Simulation summary

## Y5Mg4Ag (space group P4/mmm)
r²SCAN results
mean atomic volume: 26.9 Å³ per atom

## Sr5Bi3H (space group I4/mcm)
r2SCAN shifted to the HSE06 gap + spin-orbit coupling results
n_o(589 nm): 3.67
real part of the refractive index for E ∥ c at 589 nm: 3.73

## Y2PtCu (space group P21/m)
r²SCAN results
ρλ product along the least favorable axis: 28.7 ×10⁻¹⁶ Ω m²

## VPd5Au4 (space group P4/mmm)
r²SCAN results
C11: 242 GPa
C12: 113 GPa
C13: 150 GPa
C33: 209 GPa
C44: 66.9 GPa
C66: 28.1 GPa

## C3H5N9O3 (space group P21)
r2SCAN+rVV10 shifted to the HSE06 gap results
long-wavelength refractive index: 1.73
optical dielectric constant: 2.98
n(589 nm): 1.76
long-wavelength refractive-index anisotropy: 0.147
birefringence at a wavelength of 589 nm: 0.156
V_d: 33

## PtAu5Zn8 (space group I-4)
r²SCAN results
interband contribution to ε_2 at 3 eV: 5.7
interband contribution to ε_2 at 5 eV: 4.7

## Na2PdCr2O8 (space group P-1)
r²SCAN results
calculated bandgap: 1.22 eV

## C14H12BrNO2 (space group Pc)
r2SCAN+rVV10 results
hole mass along the b-axis: 2.1 m0